Computed values

At the r²SCAN level, CrPaO5 (C2) shows a mean Cr spin magnetic moment including the spin polarization it induces of 1 μ_B.
At the r2SCAN+U level, hexagonal holmium manganite (#185) shows a mean Mn spin magnetic moment including the spin polarization it induces of 4 μ_B.
According to r2SCAN+U, Mn1 Nb2 O9 Sr3 (#164) has a mean Mn spin magnetic moment including the spin polarization it induces of 5 μ_B.
At the r2SCAN+U level, Ba3EuI8 (I4/mmm) shows a mean Eu spin magnetic moment including the spin polarization it induces of 6.95 μ_B.
At the r²SCAN level, Co2 Ga4 Ni1 Y1 (#166) shows a mean Co spin magnetic moment including the spin polarization it induces of 1.18 μ_B.
According to r²SCAN, Ni1 O2 Te1 (#166) has a mean Ni spin magnetic moment including the spin polarization it induces of 1.96 μ_B.
According to r²SCAN, O6 Rh1 Te1 Zn1 (#163) has a mean Rh spin magnetic moment including the spin polarization it induces of 1 μ_B.
At the r2SCAN+U+rVV10 level, Cl2 I1 K1 Mn1 (#11) shows a mean Mn spin magnetic moment including the spin polarization it induces of 5 μ_B.
According to r²SCAN, Cr1 Ge1 Nb1 (#189) has a mean Cr spin magnetic moment including the spin polarization it induces of 2.36 μ_B.
At the r2SCAN+rVV10 level, Ag1 P2 Se6 V1 (#1) shows a mean V spin magnetic moment including the spin polarization it induces of 2 μ_B.
At the r2SCAN+rVV10 level, Br2 Cl4 Tc1 Tl2 (#139) shows a mean Tc spin magnetic moment including the spin polarization it induces of 3 μ_B.
According to r2SCAN+U, KMnGa₂(PO₄)₃·2H₂O (#15) has a mean Mn spin magnetic moment including the spin polarization it induces of 5 μ_B.
According to r2SCAN+U, Ba1 Mn2 O9 P2 (#5) has a mean Mn spin magnetic moment including the spin polarization it induces of 4 μ_B.
According to r²SCAN, Gd3ZnAlS7 (P63) has a mean Gd spin magnetic moment including the spin polarization it induces of 7 μ_B.
At the r2SCAN+U+rVV10 level, InCrCl4 (C2/c) shows a mean Cr spin magnetic moment including the spin polarization it induces of 3 μ_B.
According to r²SCAN, Ni1 Se4 Te1 (#12) has a mean Ni spin magnetic moment including the spin polarization it induces of 0.27 μ_B.